Simulation summary

| Formula | Symmetry | Method | Elastic Debye temperature [K] |
|---|---|---|---|
| ScZrN2 | R-3m, No. 166 | PBEsol | 790.6 |